Simulation summary

At the r2SCAN level, the (010) surface of SrPt2SnAs (P21/m) (8.9 Å film) shows a DOS within ~0.2 eV of EF of 0.477 states/eV per atom.

At the PBEsol level, Rh2CuAl3 (P4/mmm, no. 123) shows a DOS within ~0.2 eV of EF of 0.232 states/eV per atom, a G_VRH of 95.46 GPa, a VRH-averaged elastic modulus E of 243.5 GPa, a C11 of 291.5 GPa, a C12 of 128.1 GPa and a C13 of 135.2 GPa.

At the PBEsol level, a (10-10)-oriented surface of YZrP2 (R-3m, no. 166) (d_slab = 5.5 Å) shows a DOS within ~0.2 eV of EF of 0.786 states/eV per atom.

At the HISS level, a (11-20)-oriented surface of CoNiCu3 (R3m, no. 160) (d_slab = 6.2 Å) shows a DOS within ~0.2 eV of EF of 0.226 states/eV per atom, a spin polarization ratio near the Fermi energy of -2.61 % and a largest atomic spin magnetic moment of 2.023 μ_B.

At the r2SCAN level, a (100)-oriented surface of YbNi2Ge2 (I4/mmm, no. 139) (d_slab = 6.0 Å) (remark: doubtful) shows a DOS within ~0.2 eV of EF of 1.346 states/eV per atom.

According to r2SCAN+rVV10+SOC, a (10-10)-oriented surface of Ti3MoAl2 (P-3m1, no. 164) (d_slab = 7.7 Å) has a DOS within ~0.2 eV of EF of 0.831 states/eV per atom.

At the PBEsol level, a (001)-oriented surface of SrAg2AlSe4 (I222, no. 23) (d_slab = 3.9 Å) shows a DOS within ~0.2 eV of EF of 0.703 states/eV per atom.

At the PBEsol level, a (100) film of MnAl (about 8 Å thick (on the ordered crystal's own axes)) shows a DOS within ~0.2 eV of EF of 0.772 states/eV per atom, a spin polarization ratio near the Fermi energy of -37.65 % and a largest atomic spin magnetic moment of 2.749 μ_B.